rhombohedral ordered Mg0.5Hg0.5Te (R3m, no. 160) by DFT (PBEsol) -> enthalpy of formation -0.5 eV/atom
WRe3O12 (Pmm2) by DFT-LDA -> enthalpy of formation -2.0 eV/atom